Computed values

bare Ru(0001) vs. amorphous Si3N4 (4.3 nm⁻² NH2, 4.3 nm⁻² NH), initial uptake of bis(ethylcyclopentadienyl)ruthenium after the inhibitor acetylacetone (enol) (100 Pa; a full layer wherever it stays), precursor at 10 Pa by transition-state theory on optB88-vdW//r2SCAN+rVV10 (no better than guessing on published processes) (remark: r2SCAN+rVV10 missed its lab check on sticking probabilities; first steps on ideal surfaces, not a film's selectivity; one patch of a glass that a learned potential made; the slab has a lower form; this approach missed its lab check on selectivity; uptake on Ru(0001) is rough; uptake on Si3N4 is rough) => log10 of the uptake rate on Ru(0001) over that on Si3N4 (150 °C) 66.9, log10 of the uptake rate on Ru(0001) over that on Si3N4 (250 °C) 54.1, log10 of the uptake rate on Ru(0001) over that on Si3N4 (350 °C) 45.4